[PET-OMAD-S (machine-learned potential)] hafnium tungsten oxide HfWO₄ (P-1), (100) slab, film thickness 5.0 Å: surface energy = 1.88 J/m2
[SevenNet-0 (machine-learned potential)] lanthanum nickel silicide LaNi₂Si (R-3m), (11-20) slab, film thickness 8.0 Å: surface energy = 0.98 J/m2
[rigid-ion Morse (force field)] rutile tin dioxide, (001) slab, film thickness 6.4 Å: surface energy = 2.42 J/m2
[rVV10] RuNiSi2 (Pmn21), (100) surface, 9.0 Å film (remark: doubtful: it includes the strain energy of another functional's geometry): surface energy = 2.15 J/m2
[LDA] aluminum gallium arsenide AlGa₅As₆ (Cm), (010) slab, film thickness 6.1 Å (remark: doubtful: it includes the strain energy of another functional's geometry): surface energy = 0.83 J/m2
[PBEsol] GeSiO₄ (P2₁/c), (010) slab, film thickness 6.5 Å: surface energy = 1.17 J/m2
[PBE] SnSi₃CGe₃ (Cm), (010) slab, film thickness 3.8 Å (remark: doubtful: it includes the strain energy of another functional's geometry): surface energy = 0.74 J/m2
[PBE] lithium bismuthide (Li₃Bi) (P6₃/mmc), (0001) slab, film thickness 12.8 Å: surface energy = 0.32 J/m2
[PBE] auricupride (Cu₃Au), (111) slab, film thickness 4.4 Å: surface energy = 1.06 J/m2
[PBE] NiAs-type vanadium phosphide, (10-10) slab, film thickness 8.1 Å: surface energy = 1.59 J/m2
[r2SCAN+rVV10] HfZrTiN3 (Imm2), (010) surface, 4.5 Å film: surface energy = 1.84 J/m2
[AM05] RbLaO2 (R-3m), (11-20) surface, 7.5 Å film: surface energy = 0.78 J/m2
[PBEsol] scandium indium nitride ScInN₂ (P4/mmm), (110) slab, film thickness 6.8 Å: surface energy = 1.07 J/m2
[MACE-MPA-0 (machine-learned potential)] barium nickel phosphide BaNi₂P₂ (I4/mmm), (100) slab, film thickness 7.9 Å: surface energy = 0.86 J/m2
[r2SCAN] Ta-W compound TaW (Cmmm), (100) slab, film thickness 14.4 Å: surface energy = 3.70 J/m2
[PBE] Fe-Co-Ni compound FeCoNi (Imm2), (010) slab, film thickness 5.3 Å (remark: doubtful: it includes the strain energy of another functional's geometry): surface energy = 2.37 J/m2